First-principles data

We ran SevenNet-l3i5 (machine-learned potential) on Fe3Ni4Ga (No. 139) and found that its C44 is 98.76 GPa, its Poisson's ratio νH in the Hill approximation is 0.308, its longitudinal sound velocity vl (polycrystalline) is 5.126 km/s, its vt (polycrystal) is 2.701 km/s and its Debye temperature from elastic wave velocities is 400.1 K.

When S substituting for O (site 1 of 2) in CrO2F2 (P21/c) (1 in 16) is calculated with HSE06 (remark: doubtful: it includes the strain energy of another functional's geometry), the ΔE_sub is 2.01 eV.

We ran MS-B86bl on a (010)-oriented surface of MgHg2Te3 (No. 9) (thickness t = 13.7 Å) and found that its ionization energy is 5.03 eV.

When a (110) film of WCr3 (approximately 8 Å thick, with Fe on the outermost Cr sites) is calculated with r2SCAN (remark: doubtful), the electronic DOS in a window of about ±0.2 eV centered on the Fermi energy is 0.497 states/eV per atom, the spin polarization near the Fermi level is -25.67 % and the highest spin moment of any atom is 3.078 μ_B.

We ran vdW-DF2 on Co substituting for Cr (14-fold site) in V4MoCr3 (No. 47) (site fraction 1/12) and found that its electronic DOS in a window of about ±0.4 eV centered on the Fermi energy is 0.876 states/eV per atom.

We ran HSE06 on Ca substituting for Mg in zinc-blende MgSe (site fraction 1/27) (remark: doubtful: it includes the strain energy of another functional's geometry) and found that its ΔE_sub is -0.79 eV.

When Sb substituting for Te (site 2 of 2) in Pt3SSe3Te2 (No. 8) (site fraction 1/12) is calculated with r2SCAN+D3(BJ), the ΔE_sub is -0.06 eV.

When a neutral vacancy on the O sublattice (site 2 of 4) in Ba2SrTi3O9 (No. 35) (calculated in a cell of 30 atoms) is calculated with TASK, the net spin magnetic moment per cell is 1.964 μ_B and the highest spin moment of any atom is 0.257 μ_B.

We ran PBEsol on the (0001) surface of Ti2VMo2 (R-3m) (9.0 Å film) and found that its E_vac − EF is 3.56 eV.

When the (110) surface of Ta3W4Cr (P4/mmm) (4.5 Å film) is calculated with HSE06 (remark: doubtful: it includes the strain energy of another functional's geometry), the γ_surf is 3.28 J m⁻².

We ran r2SCAN+rVV10 on Ag substituting for Au in AuZnGe (No. 216) (site fraction 1/8) (remark: doubtful: it includes the strain energy of another functional's geometry) and found that its ΔE_sub is 0.83 eV.

We ran rVV10 on TiSnPtS6 (No. 146) (remark: without LO-TO splitting) and found that its maximum zone-center phonon frequency (no LO-TO splitting) is 318 cm^-1.